| Crystal | Case | Theory | Remark | IR intensity increase ΔI per cell, as one line of the same peak height [km/mol] |
|---|---|---|---|---|
| bare Mo(110) surface | gain peak (mostly the antisymmetric C-H stretch of CH3 bonded to Al) in the infrared difference spectrum (after less before, reacting groups only, field normal to the surface, 20 cm-1 line width) of the step AlHMe2 → AlMe2* + H*, lateral cell size 1.1 nm² | r²SCAN+rVV10 | not checked against measurements; the product may have lower forms | 1.1 |
| (101)-oriented alpha-cristobalite SiO$_2$ with 4.9 Q3 Si-OH surface sites per nm² | gain peak (mostly the bend of OH bonded to Si; the higher in wavenumber of 2 such) in the infrared difference spectrum (after less before, reacting groups only, field normal to the surface, 20 cm-1 line width) of the step O-H* + SiMe3(NEt2) → O-SiMe2(NEt2)* + CH4, lateral cell size 1.6 nm² | r²SCAN+rVV10 | not checked against measurements; the product may have lower forms | 72 |
| OH-terminated α-Al$_2$O$_3$(0001) with 15.3 bridging OH nm⁻² | gain peak (mostly the symmetric C-H stretch of CH3 bonded to C) in the infrared difference spectrum (after less before, reacting groups only, field normal to the surface, 20 cm-1 line width) of the step Ru(dmbd)(CO)3 → Ru(dmbd)(CO)2* + CO (dmbd = 2,3-dimethylbutadiene), lateral cell size 1.4 nm² | r²SCAN+rVV10 | not checked against measurements; the product may have lower forms | 31 |
| clean, 2×1-reconstructed (001) face of silicon | gain peak (mostly the scissor of BH2 bonded to Si) in the infrared difference spectrum (after less before, reacting groups only, field normal to the surface, 20 cm-1 line width) of the step BH3(g) → BH2* + H* (at the two atoms of one dimer (bare Si and bare Si)), lateral cell size 2.4 nm² | r²SCAN+rVV10 | not checked against measurements; the product may have lower forms | 13 |
| Ge(111) with each topmost Ge atom capped by a single H | gain peak (mostly the antisymmetric C-H stretch of CH3 bonded to Si) in the infrared difference spectrum (after less before, reacting groups only, field normal to the surface, 20 cm-1 line width) of the step Ge-H* + SiMe3(NMe2) → Ge-SiMe3* + HNMe2, lateral cell size 1.2 nm² | r²SCAN+rVV10 | not checked against measurements; the product may have lower forms | 15 |
| Ir(111) covered by a quarter monolayer of fcc-hollow O in a (2×2) structure | gain peak (mostly the bend of CH bonded to two C and Ru; the 3rd highest in wavenumber of 3 such) in the infrared difference spectrum (after less before, reacting groups only, field normal to the surface, 20 cm-1 line width) of the step RuCp2 → C10H9Ru* + H* (RuCp2 dissociates at a C-H bond of a ring), lateral cell size 1.0 nm² | r²SCAN+rVV10 | not checked against measurements; the product may have lower forms | 1.7 |